[DFT-r2SCAN] Mg4Zn3 in P6/mmm, neutral Zn vacancy, 42-atom cell: near-Fermi-level density of states (DOS, window half-width ≈ 0.4 eV) = 0.313 states/eV per atom
[DFT-r2SCAN] tetragonal Ca3Mg4La in P4/mmm, (110) slab, 13.8-Å-thick slab: work function φ = 3.12 eV
[DFT-PBEsol] V5GaGe2 in I4/mcm, (101) surface, 10.6 Å film: computed energy band gap = 0.00 eV
[DFT (LDA)] trigonal nickel monoselenide in P-3m1, two-dimensional (2D) nanosheet, 1-layer slab: computed energy band gap = 0.00 eV